DFT results

| compound | case | method | remark | reaction threshold energy from thermochemistry at 0 K [eV] |
|---|---|---|---|---|
| gas-phase dissociative ionization e⁻ + RhCp(CO) → RhCp⁺ + CO + 2 e⁻ | - | CCSD(T)//ωB97X-D3(BJ) | not checked against measurements; some of this molecule's thresholds have a large triples correction; a ground state's spin is unsure | 8.50 |
| gas-phase reaction e + AcOH → OH⁺ + CH3CO + 2e | parent molecule: acetic acid | ωB97M-V//ωB97X-D3(BJ) | - | 17.63 |
| the gas-phase ion-pair formation e⁻ + IrH2Cl → IrHCl⁺ + H⁻ + e⁻ | - | B2GP-PLYP-D3(BJ)//ωB97X-D3(BJ) | not checked against measurements | 11.62 |
| gas-phase ion-pair formation e⁻ + Zn(NHtBu)2 → Zn(NHtBu)⁻ + NHtBu⁺ (rearranged) + e⁻ | - | r2SCAN-D4//ωB97X-D3(BJ) | not checked against measurements | 7.02 |
| gas-phase dissociative ionization e⁻ + InMe2(nPr) → InMe(nPr)⁺ + CH3 + 2 e⁻ | - | CCSD(T)//ωB97X-D3(BJ) | not checked against measurements | 8.40 |
| gas-phase ion-pair formation e⁻ + SnMe3I → SnMe3⁺ + I⁻ + e⁻ | - | CCSD(T)//ωB97X-D3(BJ) | not checked against measurements | 6.46 |
| gas-phase dissociative electron attachment e⁻ + Nb(NtBu)Cl2 → Nb(NtBu)Cl + Cl⁻ | - | ωB97M-V//ωB97X-D3(BJ) | not checked against measurements | 1.37 |
| gas-phase electron-impact dissociative ionization e + BBr2(SH) → BBr(SH)⁺ + Br + 2e | - | PBE0-D3(BJ)//ωB97X-D3(BJ) | not checked against measurements | 11.39 |
| the gas-phase ion-pair formation e⁻ + Ir(MeCp)(C2H4)2 → Ir(C2H4)2⁺ + MeCp⁻ + e⁻ | - | PBE0-D3(BJ)//ωB97X-D3(BJ) | not checked against measurements; a ground state's spin is unsure | 9.62 |
| gas-phase dissociative electron attachment e⁻ + AlCpCl2 → AlCl2⁻ + Cp | - | CCSD(T)//ωB97X-D3(BJ) | not checked against measurements | 1.08 |
| gas-phase dissociative ionization e⁻ + SbCl2(OMe) → SbCl(OMe)⁺ + Cl + 2 e⁻ | - | CCSD(T)//ωB97X-D3(BJ) | not checked against measurements | 11.12 |
| the gas-phase ion-pair formation e⁻ + TaF5(NHMe2) → TaF4(NHMe2)⁺ + F⁻ + e⁻ | - | r2SCAN-D4//ωB97X-D3(BJ) | not checked against measurements | 9.23 |
| the gas-phase dissociative electron attachment e⁻ + Bi(SH) → Bi⁻ + SH | - | ωB97M-V//ωB97X-D3(BJ) | not checked against measurements | 1.16 |
| I atom elimination from SnI4 upon gas-phase electron capture to leave the SnI3⁻ anion | - | B2GP-PLYP-D3(BJ)//ωB97X-D3(BJ) | not checked against measurements | -1.58 |
| gas-phase dissociative ionization e⁻ + InMe2(NHMe) → InMe2⁺ + NHMe + 2 e⁻ | - | r2SCAN-D4//ωB97X-D3(BJ) | not checked against measurements | 8.58 |
| gas-phase dissociative ionization e⁻ + RhCp(C2Me2)(CO) → RhCp(C2Me2) + CO⁺ + 2 e⁻ | C2Me2: 2-butyne | ωB97M-V//ωB97X-D3(BJ) | not checked against measurements | 15.36 |